Simulation summary

| compound | symmetry | case | theory | remark | DOS within ~0.4 eV of E<sub>F</sub> [states/eV per atom] |
|---|---|---|---|---|---|
| InGaN2 | P4/mmm | - | PW91 | doubtful | 0.090 |
| monoclinic Mo1 Se1 Te1 | Pm, no. 6 | point defect Cl<sub>Se</sub> (site 1 of 4), substituted fraction x = 1/8 | LDA | - | 0.335 |
| tetragonal WSi<sub>2</sub> | I4/mmm, no. 139 | point defect Mo<sub>W</sub>, -1.2% biaxial strain in the (001) plane, 1/9 doping | PBEsol | - | 0.133 |
| LaCuSi | P63/mmc | Ga substituting for Si, 1 in 8 | PBE | - | 0.672 |
| Ru2Pt | Immm | neutral Ru-on-Pt antisite, 27-atom cell | r2SCAN | - | 0.877 |
| orthorhombic Pt1 Si2 Zr1 | Pmn2<sub>1</sub>, no. 31 | point defect As<sub>Si</sub> (next to 4 Pt, 3 Si and 3 Zr), 25% As-doped | PBEsol | - | 0.487 |
| Ti4Si3Ge | P2/m | Ta substituting for Ti (site 1 of 2), 25% Ta | PBE | - | 0.584 |
| monoclinic ordered W<sub>0.5</sub>Mo<sub>0.5</sub>Si<sub>2</sub> | C2/m, no. 12 | point defect Si<sub>W</sub><sup>×</sup>, cell size N<sub>atoms</sub> = 36 | PBE | - | 0.250 |
| CeNi2Ge2 | I4/mmm | - | PBE | - | 1.550 |
| tetragonal C1 N1 Ti2 | P4/mmm, no. 123 | point defect Zr<sub>Ti</sub> (next to 4 C and 2 N), substituted fraction x = 1/16 | PBE | - | 0.308 |
| rhombohedral C1 N1 Zr3 | R-3, no. 148 | - | LDA | - | 0.606 |
| tetragonal Br2 Cl4 K2 W1 | I4/mmm, no. 139 | - | r2SCAN | doubtful | 0.781 |